Calculated properties

We ran r2SCAN+rVV10 on single Ca atom on freestanding 1T-TiS₂ monolayer with two S vacancies at nearest sites on opposite faces (where it lands) (remark: this method missed its lab check) and found that its magnitude of z relative to the sheet midplane is 2.29 Å.
We ran r2SCAN on Re on Mg's site in MgO in Fm-3m (net spin 2 μB at charge +3 and 3 μB at charge +2) (remark: this method missed its lab check) and found that its transition level ε(2+/3+) measured from the VBM is 0.43 eV and its transition level ε(2+/3+) measured down from the CBM is 5.26 eV.
We ran LAK on r2SCAN geometries on an O atom (bonded to 1 In and 3 Ga at 1.93 to 2.26 Å) in amorphous In-Ga mixed oxide with a molar In-to-Ga ratio of 1:5 (defect-free, quenched sample 4) (remark: such values missed their lab check; a learned potential made the glass) and found that its C_Q (e²qQ/h) of ¹⁷O is -1.40 MHz.
We ran r2SCAN on a Zn atom (bonded to 4 O; 3.90 Å from the defect) at an O vacancy holding one H (charge +1; as H on metal; the missing O was bonded to 4 Zn; nearest metals Zn at 1.9 Å, Zn at 2.0 Å, Zn at 2.1 Å, Zn at 2.1 Å and Zn at 3.5 Å) in amorphous In-Zn mixed oxide with a molar In-to-Zn ratio of 1:5 (remark: such values missed their lab check; a learned potential made the glass) and found that its ⁶⁷Zn C_Q is -23.6 MHz and its EFG tensor asymmetry is 0.12.
We ran optB88-vdW//rev-vdW-DF2 on CH₃CH₂I* → C₂H₅* + I* on Mo(110) already carrying 8.9 × 10¹⁴ Cl adatoms/cm² (1.12 nm² cell) (remark: the same calculation in rev-vdW-DF2 missed its lab check on clean surfaces' barriers; the layer rearranges into a higher form than its reference, and a lower one may exist; the barrier may be too high, as the path starts above the reactants' lowest state; the saddle is mainly another motion than the bond's breaking) and found that its E_TS − E(separately adsorbed products) is 0.93 eV.
When a surface Ta atom (bonded to 10 Ta, and to Cl and Si of the adsorbate; 0.1 Å above the adsorbate-free surface's top heavy atom; Ta-Ta 2.82 to 3.39 Å, Ta-adsorbate Cl 2.64 Å, Ta-adsorbate Si 2.79 Å) beside reacted SiCl4 (split into ClSi (on Ta) and 3 × Cl (on Ta)) on clean Ta(110) surface (coverage 0.81 per nm²) is calculated with r2SCAN ΔSCF on r2SCAN+rVV10 geometries (remark: its lab check passed, but had no case like this; other products may be lower), the Ta 4f7/2 binding energy (referenced to the Fermi level, calibrated to one measured line) is 22.20 eV, the Ta 4f7/2 core-level shift with respect to the substrate line is 0.63 eV, the Ta 4f7/2 XPS shift due to initial-state effects, measured from the substrate's own peak is 0.71 eV and the final-state relaxation term in BE(Ta 4f7/2) − BE(substrate Ta 4f7/2) is -0.08 eV.
When gaseous HCOF (name: formyl fluoride) is calculated with binary-encounter-Bethe (BEB) theory on G0W0 levels//ωB97X-D3(BJ) (remark: not checked against measurements), the total electron-impact ionization cross section at 200 eV is 4.04 Å², the total electron-impact ionization cross section at 500 eV is 2.61 Å² and the total electron-impact ionization cross section at 1000 eV is 1.65 Å².
When an O atom (bonded to 2 In and 1 Ga; to 2 In and 2 Ga without the defect; 2.88 Å from the defect) at an O vacancy (charge +2; the missing O was bonded to 3 In and 1 Ga; nearest metals Ga at 2.3 Å, In at 2.3 Å, In at 2.4 Å, In at 2.7 Å and Ga at 2.9 Å) in amorphous In-Ga mixed oxide with a molar In-to-Ga ratio of 1:2 is calculated with r2SCAN (remark: such values missed their lab check; a learned potential made the glass), the C_Q (e²qQ/h) of ¹⁷O is 2.93 MHz and the EFG tensor asymmetry is 0.33.